Calculated properties

We ran r²SCAN+rVV10 on GdRhBr6 [C2] and found that its calculated layer band gap is 2.13 eV and its calculated layer least direct gap within one spin is 2.15 eV.